DFT results

r2SCAN+D3(BJ) predicts that Ta3NbSe8 (space group R3m) (remark: doubtful: the cell and its end members may not have kept one structure) has a ΔH_mix relative to TaSe2 (R3m) and NbSe2 (R3m) of -5.237 meV per atom.